DFT results

- TaP(103) on top of NiGe(101): r2SCAN+rVV10 work of separation 3.04 J/m², shortest nearest-neighbour distance across the interface 2.17 Å, work function difference (TaP minus NiGe) 0.26 eV
- interface of HgxZn1−xTe (x = 0.125) with In0.9375Ga0.0625P0.625Sb0.375, coherently strained to (110)-oriented GaSb: HSE06+SOC (remark: this method failed a lab check: barrier for electrons) CBO (In0.9375Ga0.0625P0.625Sb0.375 − Hg0.125Zn0.875Te) -0.923 eV
- amorphous ZrO2/crystalline TiW interface, interfacial oxygen 7 nm⁻²: r²SCAN (remark: a learned potential made the glass) metal work function after separation from the dielectric 5.260 eV, ideal work of separation with unrelaxed surfaces 3.670 J/m²
- interface of β-Al1.25In0.25Ga0.5O3 with β-Al1.5In0.25Ga0.25O3, coherently strained to (010)-oriented β-Ga2O3: a dielectric-dependent hybrid+SOC CBO (β-Al1.5In0.25Ga0.25O3 − β-Al1.25In0.25Ga0.5O3) 0.210 eV, calculated energy gap of β-Al1.25In0.25Ga0.5O3 5.919 eV, calculated energy gap of β-Al1.5In0.25Ga0.25O3 6.176 eV
- TeO2(101)–CuZn(110) interface: r2SCAN+rVV10 interface spacing 1.58 Å
- PdSi/Si(111), with La segregated at the interface: r2SCAN with HSE06 band edges (remark: this method failed its lab check) Schottky barrier Φn 0.37 eV, Schottky barrier Φp 0.75 eV
- MgF2(100)/PbSe(100) heterointerface: r2SCAN+rVV10 with HSE06 band edges VBO (MgF2 − PbSe) -6.95 eV
- ZnWO4(010)–Rh(001) interface: r2SCAN+rVV10 (remark: this method failed a lab check: a work of adhesion's change between two substrates) work of separation 1.25 J/m², adhesion work (no more than twice the surface energy of the metal) 1.25 J/m², contact angle θ 126 deg
- amorphous Tm2O3 gate dielectric on Ge: dielectric-dependent PBE0 (remark: a learned potential made the glass; this method failed its lab check; 4f levels left out) calculated Eg (insulator) 5.657 eV
- TiB(210) on top of hexagonal CdSe(10-10): r2SCAN+rVV10 shortest nearest-neighbour distance across the interface 2.08 Å, interfacial dipole -0.07 eV
- Imm2 Cu2GeTe3(010) on R-3 MnTiO3(10-14): r2SCAN+rVV10 (remark: this method failed a lab check: work of separation) work of separation 0.45 J/m²
- NbO2(100) on top of FeSi(110): r2SCAN+rVV10 work of separation 1.43 J/m², shortest nearest-neighbour distance across the interface 1.69 Å, interfacial dipole -1.53 eV